scalar-relativistic PBE0 run on free pair of neutral lutetium and iridium atoms, head-on impact, CM-frame energies, lowest electronic state obtained (remark: not checked against measurements; lacks spin-orbit coupling, which matters here) finished: distance of closest approach (at 1 eV) = 1.728 Å, distance of closest approach (at 3 eV) = 1.681 Å, distance of closest approach (at 10 eV) = 1.571 Å, distance of closest approach (at 30 eV) = 1.410 Å, distance of closest approach (at 100 eV) = 1.190 Å
RPBE//rev-vdW-DF2 run on reaction Ti(CH3NCH2)(N(CH3)2)Cl2* → Ti(N(CH3)2)Cl2* + CH3NCH2* on Si/Ti-terminated C54-TiSi2(131) (axes a < b < c) finished: activation barrier from the adsorbed reactant = 0.22 eV
RPBE on rescaled r2SCAN geometries run on tantalum mononitride (TaN) [P-6m2, No. 187], freestanding [10-10]-oriented nanowire, 0.46 nm in diameter,, Ta4N4 per period, 8 atoms in total (remark: partly reconstructed from the ideal cut) finished: density of states at the Fermi level (broadened, with the Fermi level inside its gap) = 0.0001 states/(eV atom)
rev-vdW-DF2 run on the reaction MoCp2Cl2* + Al(CH3)3* → MoCp2Cl* + Al(CH3)3Cl* on Mo(110) (remark: the barrier may be far too high, as the path may not begin at the reactant's lowest pose; DFT didn't follow the whole path) finished: Mo-Cl distance in the transition state (breaking bond) = 2.53 Å, Cl-Al distance in the transition state (forming bond) = 4.47 Å, magnitude of the transition state's imaginary frequency (rigid slab) = 13 cm-1, zero-point correction to the forward barrier = 0.03 eV
B2GP-PLYP-D3(BJ)//ωB97X-D3(BJ) run on dissociative electron ionisation of an isolated SnCl2(OH)2 molecule into SnCl2(OH)⁺, neutral OH and 2 outgoing electrons (remark: not checked against measurements) finished: thermochemical threshold energy at 0 K = 12.10 eV
B3LYP-D4/C-PCM run on second transition state in the aqueous cleavage of the Ge-Ge bond of GeH3-GeH3 (a cluster model of germanium) by OH⁻, 3 further explicit waters, etchant at 1 mol/L, direct path with no adduct; at this point: H transfer finished: Ge-Ge distance (bond to the leaving group) = 4.143 Å, magnitude of the imaginary frequency = 1300 cm-1
HSE06 on r2SCAN geometries run on amorphous In-Ga-Zn oxide (In:Ga:Zn = 1:1:4), O atom (bonded to 1 Ga and 3 Zn; 2.90 Å from the defect) at interstitial H (charge -1; as a hydroxyl; nearest metals Zn at 2.5 Å, Zn at 2.6 Å, In at 2.7 Å, In at 2.8 Å and Zn at 2.9 Å) (remark: such values missed their lab check; a learned potential made the glass; it may ionize in a larger cell; metals trap two of the electrons, and in HSE06 such forms are almost never as stable as charge +1) finished: quadrupole coupling C_Q of ¹⁷O = 2.62 MHz
HSE06 ΔSCF on r2SCAN geometries run on amorphous In-Ga-Zn oxide (In:Ga:Zn = 5:1:3), Zn atom (with a share of the trapped electrons; neighbours O at 1.97, 2.02 and 2.04 Å; nearest metal Zn at 2.51 Å; 1.67 Å from the defect) at an O vacancy (charge 0; the missing O was bonded to 2 In and 2 Zn; nearest metals Zn at 1.7 Å, Zn at 1.8 Å, In at 2.4 Å, In at 2.7 Å and Zn at 2.7 Å) (remark: not checked against measurements; a learned potential made the glass) finished: core-level Zn 2p binding-energy shift (relative to its element's mean in the defect-free film) = -0.01 eV